Calculated properties

r2SCAN+rVV10 gives CdZnSeS (space group I2<sub>1</sub>2<sub>1</sub>2<sub>1</sub>) a magnetic moment of 0.00 μB/atom. r²SCAN predicts that BaCaMgH<sub>6</sub> (space group R3) has a formation energy of -0.43 eV/atom. r²SCAN predicts that the V<sub>N</sub>[0] defect in Hf<sub>3</sub>TiO<sub>2</sub>N<sub>4</sub> (space group Ibca) (N-rich) has a formation energy of 3.51 eV. r²SCAN gives Ta4Mo2Ni16Ge7 (space group I4/mmm) a computed band gap of 0.00 eV. r2SCAN+U gives Sr<sub>7</sub>Cu<sub>16</sub>PdO<sub>24</sub> (space group Pmm2) a formation energy of -1.43 eV/atom. r²SCAN gives Ta6W5Pb2 (space group I4/mmm) a density of 16.21 g/cm³, a cohesive energy of 7.14 eV/atom and a states at Fermi level of 0.787 per eV per atom. r2SCAN+U gives Cs<sub>8</sub>Cr<sub>3</sub>TeO<sub>16</sub> (space group Pm) a shear modulus of 11 GPa and a Young's modulus of 29 GPa. r²SCAN predicts that TiRuTe (space group F-43m) has a bulk modulus of 158 GPa. r2SCAN+rVV10, against HSE06's band edges gives the H<sub>i</sub> defect in CuHg<sub>2</sub>Be<sub>2</sub>InTe<sub>6</sub> (space group C2) a defect's donor level, below the conduction-band bottom of 0.86 eV, a defect's acceptor level, above the valence-band top of 0.64 eV, a defect's deepest level, from the nearer band edge of 0.64 eV and a formation energy of interstitial H⁺ at the valence-band top of 1.17 eV. Experiment gives IrSb3 (Im-3) a bulk modulus of 105 GPa (skutterudite). r2SCAN+rVV10 gives IrSb3 (space group Im-3) a bulk modulus of 112 GPa. r2SCAN+rVV10 predicts that CsDyS<sub>2</sub> (space group P6<sub>3</sub>/mmc) has a volume of 28.4 Å³/atom. r²SCAN predicts that ScAl<sub>7</sub>O<sub>12</sub> (space group Pc) has a magnetic moment of 0.00 μB/atom. r²SCAN predicts that Ba<sub>15</sub>Sc<sub>16</sub>Ir<sub>4</sub>O<sub>45</sub> (space group C2/m) has a formation energy of -3.14 eV/atom. r²SCAN predicts that ScHf2Ti3N6 (space group C2/m) has a magnetic moment of 0.00 μB/atom. r²SCAN gives the hexagonal MnPtGa (0001) surface a surface energy of 1.25 J/m2. Experimentally, W4O11 (phase not stated) has a formation enthalpy of -741 kcal/mol (298 K). r²SCAN predicts that W<sub>4</sub>O<sub>11</sub> (space group P2/c) has a formation energy of -2.20 eV/atom. r²SCAN predicts that Ta<sub>2</sub>WB<sub>2</sub> (space group P4/mbm) has a bulk modulus of 306 GPa. r²SCAN gives BaTa<sub>2</sub>O<sub>6</sub> (barium metatantalate) (space group Pbam) a formation energy of -3.28 eV/atom. HSE06 predicts that Cu2HgGeTeS3 (space group Cm) has a volume of 22.2 Å³/atom. r2SCAN+U, at the ground state's structure gives cubic yttrium hydride oxide (space group F-43m) an estimated depth of Ce³⁺'s 5d level below the conduction band of 0.63 eV. r²SCAN predicts that the K<sub>3</sub>WAsSe<sub>3</sub> (010) surface (space group Pnma) has a surface energy of 0.20 J/m2. When SiO2 (amorphous) is measured, the ionisation energy is 9.4 eV. r²SCAN predicts that the (001) surface of SiO<sub>2</sub> (silica) (space group C2/m) has an ionization potential of 8.47 eV. r²SCAN gives the BaPbGaTaO<sub>6</sub> (110) surface (space group F-43m) a surface energy of 1.04 J/m2. learned potential, on a structure that it relaxed and DFT didn't predicts that the (001) surface of Mg2Ni2Zn (space group I4/mmm) has an adsorption energy of H by a learned potential, on a structure that it relaxed and DFT didn't of -0.20 eV, an adsorption energy of CO by a learned potential, on a structure that it relaxed and DFT didn't of -0.36 eV and an adsorption energy of H less that of CO by a learned potential, on a structure that it relaxed and DFT didn't of 0.15 eV. r²SCAN predicts that Ga(OH)2F (space group Cc) has a formation energy of -1.75 eV/atom. r2SCAN+U predicts that GdYBi<sub>22</sub>Cu<sub>8</sub>O<sub>48</sub> (space group P1) has a formation energy of -1.31 eV/atom. the study of a defect in DD-RSH-CAM (with r2SCAN's lattice and size correction) gives the V<sub>O</sub> defect in rhombohedral lanthanum oxyfluoride an anion vacancy's donor level below the conduction-band bottom, by DD-RSH-CAM of 1.77 eV and a defect's deepest level by DD-RSH-CAM, from the nearer band edge of 2.64 eV. r²SCAN predicts that Mn3Al2Sn (space group P4/mmm) has a density of 6.01 g/cm³, a cohesive energy of 3.49 eV/atom and a states at Fermi level of 0.48 per eV per atom. HSE06 gives Cd9Te7Se2 (space group P-4m2) a computed band gap of 1.32 eV. r2SCAN+rVV10 gives the InIr<sub>3</sub>Te<sub>2</sub>S<sub>3</sub> (010) surface (space group P2<sub>1</sub>2<sub>1</sub>2<sub>1</sub>) a surface energy of 1.12 J/m2. r²SCAN gives the (010) surface of Ta4Rh9Pt7 (space group Pm) a surface energy of 2.39 J/m2. GGA-PBEsol gives the TiNbAl<sub>2</sub> (112) surface (space group I4/mmm) a work function of 4.54 eV.